DFT results

## LaMg5Ni in Cmcm, #63
r2SCAN results
ε″ (interband, 3 eV): 10
ε″ (interband, 5 eV): 3.0

## MoNbO6Pa in P-31c, #163
r2SCAN+U results
average volume per atom: 12.9 A^3/atom

## FeMn2 in P-62m, #189
r2SCAN results
R at λ = 450 nm: 55 %
R at λ = 550 nm: 59 %
R at λ = 633 nm: 59 %
R at λ = 650 nm: 59 %

## C3H5N9O3 in P21
r2SCAN + SOC results
valence-band spin splitting Δ_v: 2 meV
spin splitting Δ_CB: 1 meV